Computed values

Ge4As2Te7 (R-3m)
functional: r²SCAN+rVV10
magnetic moment: 0.00 μB per atom

ScLaSi (I4/mmm)
functional: DFT-r2SCAN
bulk modulus: 65 GPa